amorphous Al$_{2}$O$_{3}$ surface with F at an areal density of 7.2 atoms/nm², C atom (bonded to O and 2 C; one of 2 alike) of intact adsorbed hexafluoroacetylacetone (enol), coverage 0.90 × 10¹⁴ cm⁻² by PBEsol ΔSCF on r2SCAN+rVV10 geometries (remark: its lab check passed, but had no case like this; one small patch, and a learned potential made the glass; the surface is metastable, as it has a lower form; less sure, as electrons probably drifted into a level that the hole pulls down) → C 1s BE (vs. E$_{vac}$ of the adsorbate-free surface, one-point calibration to experiment) 294.26 eV
hydroxyl-covered monoclinic HfO$_{2}$(001) with a bridging OH density of 7.6 × 10¹⁴ cm⁻², C atom (bonded to 2 C and N) of intact adsorbed aniline, coverage 0.95 × 10¹⁴ cm⁻² by PBEsol ΔSCF on r2SCAN+rVV10 geometries (remark: its lab check passed, but had no case like this) → C 1s BE (vs. E$_{vac}$ of the adsorbate-free surface, one-point calibration to experiment) 291.11 eV
α-cristobalite SiO2(101) with 2.4 OSiMe3 and 2.4 OH per nm², C atom (in a molecule with no bond to the surface; bonded to H and 2 N; C-N 1.32 to 1.35 Å) of intact adsorbed 1,2,4-triazole, coverage 0.61 per nm² by r2SCAN ΔSCF on r2SCAN+rVV10 geometries (remark: its lab check passed, but had no case like this; one of several forms of this termination) → C 1s BE (vs. E$_{vac}$ of the adsorbate-free surface, one-point calibration to experiment) 291.23 eV